First-principles data

| crystal | space group | case | theory | surface energy [J/m²] |
|---|---|---|---|---|
| tetragonal TiGeO4 | I-4, tetragonal | (114) facet | DFT (r2SCAN) | 1.07 |